Computed values

Ti<sub>2</sub>AlN (P6<sub>3</sub>/mmc, No. 194), vacancy-mediated Ge diffusion, on the Al sublattice, in a pair with one Al vacancy by optB86b-vdW on r2SCAN geometries (remark: the same calculation in r2SCAN missed its lab check; diffusion in real samples may be far faster) => activation energy of diffusion with equilibrium vacancies (against bulk Al) 3.70 eV
MoC (molybdenum monocarbide) (P-6m2, No. 187), vacancy-mediated Ca diffusion, Mo sublattice, paired with V_Mo, rich limits at the elemental references or the onset of spontaneous vacancy formation, other compounds not considered by RPBE on r2SCAN geometries (remark: the same calculation in r2SCAN missed its lab check; diffusion in real samples may be far faster) => activation energy of diffusion with equilibrium vacancies (Mo-rich) 7.82 eV, activation energy of diffusion with equilibrium vacancies (C-rich) 7.46 eV